DFT results

- MoCr, film, in (110) orientation,, roughly 10 Å in thickness, outermost Cr sites occupied by Fe: r2SCAN (remark: doubtful) vacuum work function 4.6 eV
- TiMoPd (P4/nmm, tetragonal): SevenNet-0 (machine-learned potential) V/N 16 Å³ per atom
- Pb2CdSTe2 (P-3m1, trigonal), (11-20)-oriented surface, 10.8 Å thick film: HSEsol ionization potential 5.1 eV
- InGa3Se3S (R3m), neutral Ga-on-Se antisite (site 1 of 3), 32-atom cell, from the pure elements: r2SCAN+D3(BJ) defect formation energy 3.2 eV
- Ni2In3 (P-3m1, trigonal), (11-20)-oriented surface, 4.4 Å thick film: HSE06 calculated energy gap 0.0 eV
- SrMnSi, (100) film, about 10 Å thick (on the ordered crystal's own axes), with Ca for the outermost Sr: r2SCAN net magnetic moment μ 0.9 μB per atom
- L12 MnNi3 (Pm-3m), (311) surface, 5.3 Å film: HSE06 net magnetic moment μ 1.6 μB per atom
- 9R Cu, (10-11)-oriented surface, 10.8 Å thick film: HSE06 calculated energy gap 0.0 eV [expt.: bulk Cu (Fm-3m): band gap = 0 eV (a metal, no gap)]